Calculated properties

free-standing (011) slab of polar orthorhombic (Pca21) Hf$_{0.5}$Zr$_{0.5}$O$_2$ with 8 cation layers, polar axis c, Hf and Zr in alternate planes, with 1 × (O replaced by N on the positive face and O replaced by F on the negative face) per 37 Å² cell by r2SCAN+rVV10 (remark: not checked against measurements) → polar displacement ratio u$_{mid}$/u$_{bulk}$ (mid-film component along u$_{bulk}$) 101 %, magnitude of the in-plane cation–anion polar displacement at the film center 0.207 Å, polar cation shift u$_⊥$ w.r.t. anions (film center, toward the + face) 0.208 Å
free-standing (011) slab of polar orthorhombic (Pca21) ZrO$_2$ with 5 cation layers, bare slab, polar direction along c by r2SCAN+rVV10 (remark: not checked against measurements; it may have no barrier to the lower form; only metastable) → polar displacement ratio u$_{mid}$/u$_{bulk}$ (mid-film component along u$_{bulk}$) 76 %, magnitude of the in-plane cation–anion polar displacement at the film center 0.240 Å, polar cation shift u$_⊥$ w.r.t. anions (film center, toward the + face) 0.079 Å
free-standing (011) slab of polar orthorhombic (Pca21) HfO$_2$ with 8 cation layers, c as the polar axis, uptake of 1 H$_2$O per surface in a 37 Å² cell by r2SCAN+rVV10 (remark: not checked against measurements) → polar displacement ratio u$_{mid}$/u$_{bulk}$ (mid-film component along u$_{bulk}$) 67 %, magnitude of the in-plane cation–anion polar displacement at the film center 0.200 Å, polar cation shift u$_⊥$ w.r.t. anions (film center, toward the + face) 0.072 Å